Computed values

1. hexagonal GaN, titanium interstitial (Ti$_{\mathrm{i}}$), M$_{tot}$ = 1 μ_B at q = +3, M$_{tot}$ = 2 μ_B at q = +2: DD-r2SCAN + one-dimensional multiphonon theory with HSE06 coupling (remark: one vibration describes it poorly; from an extrapolated curve; depends on where the coupling is taken; such values missed their lab check badly, and real capture can be far faster) electron capture cross section by direct multiphonon emission at room temperature for the defect in charge state +3 4.1e-15 cm²